Calculated properties

gaseous NI, name: nitrogen monoiodide | ωB97M-V//ωB97X-D3(BJ) | proportion of I 5p character in the extra electron's orbital at the fragmented anion geometry 96 % | r.m.s. radius of the captured electron's orbital in the anion after dissociation 1.6 Å